## fragmentation pathway [OsO3F2]⁺ → OsO3F + [F]⁺ (gas phase)
ωB97M-V//ωB97X-D3(BJ) results
remark: not checked against measurements; the double hybrid and the other functionals disagree
dissociation energy at 0 K: 8.08 eV

## splitting of HfCl(NH3)⁺ in vacuum into neutral HfCl and the NH3 cation
ωB97M-V//ωB97X-D3(BJ) results
remark: not checked against measurements; spin-contaminated
dissociation energy at 0 K: 5.38 eV

## the gas-phase dissociation MoO2Cl2(OMe2)⁻ (in loosely held pieces) → MoO2Cl(OMe2)⁻ (as loosely held pieces) + Cl
ωB97M-V//ωB97X-D3(BJ) results
remark: not checked against measurements; a ground state's spin is unsure
dissociation energy at 0 K: 4.32 eV

## the gas-phase dissociation AlI⁺ → Al + I⁺
ωB97M-V//ωB97X-D3(BJ) results
remark: not checked against measurements
dissociation energy at 0 K: 5.25 eV

## reaction CH3Br⁺(g) → CH3⁺(g) + Br(g)
ωB97M-V//ωB97X-D3(BJ) results
remark: not checked against measurements
dissociation energy at 0 K: 2.35 eV

## loss of neutral PF3 from RhH(PF3)4⁻ to form RhH(PF3)3⁻ in the gas phase
ωB97M-V//ωB97X-D3(BJ) results
remark: not checked against measurements
dissociation energy at 0 K: 0.36 eV

## the gas-phase dissociation Al(NMe2)⁺ → Al + NMe2⁺
ωB97M-V//ωB97X-D3(BJ) results
remark: not checked against measurements; a ground state's spin is unsure; the ion is taken intact, though it has a lower isomer
dissociation energy at 0 K: 4.92 eV

## reaction Te(SiH3)Cl⁺(g) → Te(SiH3)⁺(g) + Cl(g)
ωB97M-V//ωB97X-D3(BJ) results
remark: not checked against measurements
dissociation energy at 0 K: 2.58 eV

## gas-phase dissociation Bi(NMe2)⁺ → Bi⁺ + NMe2
ωB97M-V//ωB97X-D3(BJ) results
remark: not checked against measurements; an atom's spin-orbit lowering may be too small
dissociation energy at 0 K: 1.89 eV

## gas-phase dissociation AlMe(OEt)⁻ → Al(OEt) + CH3⁻
ωB97M-V//ωB97X-D3(BJ) results
remark: not checked against measurements
dissociation energy at 0 K: 2.36 eV

## removal of one neutral iodine atom from gaseous CoI3⁻ to leave CoI2⁻
ωB97M-V//ωB97X-D3(BJ) results
remark: not checked against measurements; unsure, as CCSD(T) disagrees
dissociation energy at 0 K: 2.25 eV

## the gas-phase dissociation ZrCl(NH2)2⁺ → Zr(NH2)2 + Cl⁺
ωB97M-V//ωB97X-D3(BJ) results
remark: not checked against measurements; a ground state's spin is unsure; spin-contaminated
dissociation energy at 0 K: 12.04 eV

## removal of one neutral fluorine atom from gaseous SbHF⁻ to leave SbH⁻
ωB97M-V//ωB97X-D3(BJ) results
remark: not checked against measurements
dissociation energy at 0 K: 4.34 eV

## gas-phase reaction SiCl(NH2)3⁻ (weakly bound complex) → SiCl(NH2)2⁻ + NH2
ωB97M-V//ωB97X-D3(BJ) results
remark: not checked against measurements; the ion is at best metastable
dissociation energy at 0 K: 2.22 eV

## gas-phase dissociation NMe2Pr⁺ → (CH3)2NCH2CH2⁺ (rearranged) + CH3, parent molecule: N,N-dimethylpropylamine
ωB97M-V//ωB97X-D3(BJ) results
remark: not checked against measurements
dissociation energy at 0 K: 0.90 eV

## gas-phase dissociation Zn(allyl)Me⁻ → ZnMe + allyl⁻
ωB97M-V//ωB97X-D3(BJ) results
remark: not checked against measurements; the ion is at best metastable
dissociation energy at 0 K: 1.67 eV

## the gas-phase dissociation SiF2BrI⁺ → SiF2I⁺ + Br
ωB97M-V//ωB97X-D3(BJ) results
remark: not checked against measurements
dissociation energy at 0 K: 1.92 eV

## gas-phase fragmentation [Nb(O)H3]⁺ (rearranged structure) → O⁺ + NbH3
ωB97M-V//ωB97X-D3(BJ) results
remark: not checked against measurements; a structure keeps a stray imaginary mode
dissociation energy at 0 K: 13.24 eV

## removal of one neutral hydrogen atom from gaseous TiH4⁻ to leave TiH3⁻
ωB97M-V//ωB97X-D3(BJ) results
remark: not checked against measurements
dissociation energy at 0 K: 2.84 eV

## gas-phase reaction C2H3Cl⁻ (weakly bound complex) → CH2CCl + H⁻, parent molecule: chloroethylene
ωB97M-V//ωB97X-D3(BJ) results
remark: not checked against measurements; the ion is at best metastable
dissociation energy at 0 K: 3.74 eV

## gas-phase dissociation Ni(dmamp)2⁺ → Ni(dmamp) + dmamp⁺ (rearranged), dmamp: 1-dimethylamino-2-methyl-2-propoxo
ωB97M-V//ωB97X-D3(BJ) results
remark: not checked against measurements
dissociation energy at 0 K: 2.81 eV

## the gas-phase dissociation nOctSH⁻ (in loosely held pieces) → CH2CH2CH2CH2CH2CH2SH⁻ (rearranged) + C2H5, parent molecule: 1-octanethiol
ωB97M-V//ωB97X-D3(BJ) results
remark: not checked against measurements; the ion is at best metastable
dissociation energy at 0 K: 0.67 eV

## gas-phase dissociation Se(SiMe3)F⁺ → SeF⁺ + SiMe3
ωB97M-V//ωB97X-D3(BJ) results
remark: not checked against measurements
dissociation energy at 0 K: 4.73 eV

## dissociation of AuBr⁺ into Au and Br⁺ in the gas phase
ωB97M-V//ωB97X-D3(BJ) results
remark: not checked against measurements; includes a large, rough spin-orbit shift
dissociation energy at 0 K: 4.59 eV